Calculated properties

Pd_3 cluster on Si(100)-(2×1) with H on both dimer atoms, one apiece, lowest form found, including any reaction with the surface; r2SCAN+rVV10 (remark: an atom lies within the surface; it reacts with the surface, and a lower structure may well be missing); shortest Pd-Pd distance within the cluster: 2.84 Å; shortest distance to a surface Si atom: 2.35 Å; net Bader charge on the cluster: -1.45 e; net Hirshfeld spin moment on the cluster: 0.0 μB; adhesion energy against the free cluster frozen in this shape (positive if bound): 9.53 eV
5-atom Pd cluster on the Al(111) surface, lowest flat-lying form; r2SCAN+rVV10; shortest Pd-Pd distance within the cluster: 2.84 Å; shortest distance to a surface Al atom: 2.39 Å; net Hirshfeld spin moment on the cluster: 0.0 μB; adhesion energy against the free cluster frozen in this shape (positive if bound): 16.69 eV
a 2-atom Pd cluster on a free monolayer of MoS2, with one top S in 16 missing, lowest flat-lying form; r2SCAN+rVV10 (remark: the flat form isn't level); shortest Pd-Pd distance within the cluster: 2.70 Å; shortest distance to a surface S atom: 2.30 Å; net Bader charge on the cluster: -0.05 e; net Hirshfeld spin moment on the cluster: 0.0 μB; adhesion energy against the free cluster frozen in this shape (positive if bound): 5.91 eV
supported Pd_2 cluster on θ-TaN(0001) terminated by a complete NH layer at the next N positions, lowest flat-lying form; GGA-PBEsol (remark: the flat form may be barely stable, or a saddle; an idealized termination; the flat form isn't level); shortest Pd-Pd distance within the cluster: 2.52 Å; shortest distance to a surface H atom: 1.78 Å; net Bader charge on the cluster: -0.14 e; net Hirshfeld spin moment on the cluster: 0.0 μB; adhesion energy against the free cluster frozen in this shape (positive if bound): 1.95 eV